We ran ωB97M-V//ωB97X-D3(BJ) on gaseous S(NMe2)2 (name: bis(dimethylamido)sulfur) (remark: the ion is at best metastable) and found that its contribution of sulfur 3p atomic orbitals to the molecular orbital holding the excess electron in the dissociated anion is 70 %, its contribution of nitrogen 2p atomic orbitals to the molecular orbital holding the excess electron in the dissociated anion is 19 %, its contribution of hydrogen 1s atomic orbitals to the molecular orbital holding the excess electron in the dissociated anion is 5 % and its root-mean-square radius of the orbital occupied by the excess electron in the dissociated anion is 1.8 Å.